First-principles data

Calculations on TiMnInC (P63mc) with PBEsol yield a c13 of 88.92 GPa, a c33 of 251.3 GPa, a c44 of 91.68 GPa, a maximum local spin moment of 1.159 μB, a Hill-averaged Poisson ratio of 0.245 and a speed of sound (longitudinal, polycrystalline) of 6.165 km s⁻¹.
Calculations on Ta3Ir2PdGaAl2 (Amm2) with PBEsol yield a formation energy of -0.6 eV per atom.
Calculations on Mg2RhAl (P63/mmc) with PBEsol (remark: without LO-TO splitting) yield a maximum zone-center phonon frequency (no LO-TO splitting) of 345 cm-1.
Calculations on SnWS2Se2 (P-3m1) with r2SCAN+rVV10 yield a lattice parameter a of 3.531 angstrom, a c-axis length of 12.19 angstrom, a mass density of 6.618 g/cc and an average nearest-neighbor distance of 2.555 angstrom.
Calculations on Hf2CN (I41/amd) with revTPSS yield a calculated energy gap of 0.0 eV.
With HISS+SOC, we obtain for C16H12N2O8PtS4 (P-1) a calculated min. direct gap of 2.413 eV.
With GFN1-xTB (tight binding), we obtain for brookite TiO2 (Pbca) (+5.4% shear strain between [001] and [100]) a harmonic mean of the directional hole effective masses of 2.892 mₑ, a total energy per atom referenced to zero strain of 5.918 meV per atom and a shear stress σs of 3.634 GPa. As measured, unstrained TiO2 (anatase, I41/amd) has a hole mass of 0.8 m_e (298 K).
With EAM (force field), we obtain for Fe3Pd3Ni2 (Pmmm) a G_VRH of 48.76 GPa, a Hill Young's modulus EH of 132.7 GPa, a Hill-averaged Poisson ratio of 0.361, a speed of sound (longitudinal, polycrystalline) of 4.790 km s⁻¹, a transverse elastic wave velocity in the polycrystal of 2.236 km s⁻¹ and an elastic Debye temperature θD of 319.9 K.